Calculated properties

At the r²SCAN level, NbRuRhSn in No. 119 shows a (ρλ)_max (worst transport axis) of 42.7 ×10⁻¹⁶ Ω m². According to r2SCAN+rVV10, La6As2TeS3 in No. 12 has a plasma energy of 3.22 eV, an rms Fermi velocity ⟨v_F²⟩^(1/2) of 5.13 ×10⁵ m/s, an electrical resistivity times electron MFP of 25.6 ×10⁻¹⁶ Ω m², a minimum plasma frequency of 2.94 eV, an ωp,max of 3.36 eV and a resistivity scaling figure of merit ρλ for the best axis of 23.9 ×10⁻¹⁶ Ω m².